First-principles data

With DFT (LDA), we obtain for Co-site Ir in Sc4RhCo2Zn (space group R-3m) (25% Ir) a DOS near EF (about ±0.4 eV) of 0.601 states/eV per atom, a net μ_spin per cell of 0.001 μB and a maximum atom-resolved spin moment of 0.000 μB.

Calculations on a neutral C vacancy (site 6 of 6) in Nb3WV2C6 (space group Pm) (24-atom cell) with DFT (r2SCAN) yield a DOS near EF (about ±0.4 eV) of 0.454 states/eV per atom.

Calculations on Sb2As2Te3 (space group Pm) with rev-vdW-DF2 yield a DOS near EF (about ±0.4 eV) of 0.187 states/eV per atom and an E_mix (ref. Sb4Te3 and As4Te3, both R-3m) of 5.050 meV atom⁻¹.

With DFT (LDA), we obtain for ScBiSe (space group P4/nmm) a DOS near EF (about ±0.4 eV) of 0.537 states/eV per atom.

With MS-B86bl, we obtain for a neutral Ta antisite on the W site (8-fold site) in Ta5W4Pd (space group P4/mmm) (40-atom cell) a DOS near EF (about ±0.4 eV) of 0.762 states/eV per atom.

Calculations on Na substituting for Pt in CoPt3 (space group Pm-3m) (1 in 24) with hybrid DFT (HSE06) yield a DOS near EF (about ±0.4 eV) of 0.505 states/eV per atom, a spin polarization near EF of -8.27 %, a net μ_spin per cell of 23.37 μB and a maximum atom-resolved spin moment of 2.471 μB.

Calculations on Ir-site Ag in Hf2Ir (space group I4/mcm) (25% Ag) with DFT-PBEsol yield a DOS near EF (about ±0.4 eV) of 1.117 states/eV per atom.

With HISS, we obtain for Zr3Co2Zn (space group P4/mmm) a DOS near EF (about ±0.4 eV) of 0.472 states/eV per atom.

With r²SCAN+rVV10, we obtain for Sn-site Sb (site 3 of 3) in Sn5Te7 (space group P-3m1) (20% Sb) a DOS near EF (about ±0.4 eV) of 0.482 states/eV per atom.

With BLYP, we obtain for a neutral C interstitial in GeSi7C7Sn (space group Pmm2) (32-atom cell) a DOS near EF (about ±0.4 eV) of 0.197 states/eV per atom.

With AM05, we obtain for ordered Zr0.75Ti0.25Sb0.5As0.5 (space group P3m1) a DOS near EF (about ±0.4 eV) of 0.381 states/eV per atom.

With rev-vdW-DF2, we obtain for V substituting for Ta in a sheet of Ta2CS2 (1 in 14) a DOS near EF (about ±0.4 eV) of 0.278 states/eV per atom.

Calculations on Hf-site Mo (3-fold site) in ordered Hf2Se0.5S0.5 (space group P-6m2) (1 in 16) with hybrid DFT (HSE06) yield a DOS near EF (about ±0.4 eV) of 0.393 states/eV per atom.

Calculations on a neutral Zn-on-Ir antisite in Sc4IrNi2Zn (space group R-3m) (32-atom cell) with hybrid DFT (HSE06) yield a DOS near EF (about ±0.4 eV) of 0.457 states/eV per atom.

Calculations on tetragonal VIr with vdW-DF-cx yield a DOS near EF (about ±0.4 eV) of 1.085 states/eV per atom.

Calculations on Cd3SnS2Se2 (space group Pmm2) with DFT-PBEsol yield a DOS near EF (about ±0.4 eV) of 0.137 states/eV per atom.

Calculations on Si2GeSn (space group Pmm2) with hybrid DFT (HSE06) yield a DOS near EF (about ±0.4 eV) of 0.056 states/eV per atom.

With DFT (LDA), we obtain for Fe9AlGa2 (space group P-3m1) a DOS near EF (about ±0.4 eV) of 0.837 states/eV per atom, a spin polarization near EF of -19.54 % and a maximum atom-resolved spin moment of 2.268 μB.

With DFT-PBEsol, we obtain for the neutral Ni vacancy (site 4 of 4) in La3YNi8 (space group Cm) (36-atom cell) a DOS near EF (about ±0.4 eV) of 0.680 states/eV per atom.

Calculations on Se-site Sb in BeCu2GeSe4 (space group I-42m) (1 in 16) with v2-sregTM yield a DOS near EF (about ±0.4 eV) of 0.201 states/eV per atom.

With DFT-PBEsol, we obtain for Au substituting for Ru in RuCo2Ni (space group P4/mmm) (25% Au) a DOS near EF (about ±0.4 eV) of 1.479 states/eV per atom, a spin polarization near EF of -8.25 %, a net μ_spin per cell of 12.53 μB and a maximum atom-resolved spin moment of 1.229 μB.

With DFT-PBEsol, we obtain for Al-site Cu (site 2 of 2) in D022 NbAl3 (1 in 27) a DOS near EF (about ±0.4 eV) of 0.261 states/eV per atom.

With DFT (r2SCAN), we obtain for C-site Ge (next to 3 Nb and 1 Si) in ZrNb2Si2C5 (space group P3m1) (1 in 20) a DOS near EF (about ±0.4 eV) of 0.253 states/eV per atom.

With rMS-RPBEl, we obtain for the neutral Ba vacancy (9-fold site) in Ba2AlTe4 (space group P21/m) (28-atom cell) (remark: doubtful) a DOS near EF (about ±0.4 eV) of 0.036 states/eV per atom.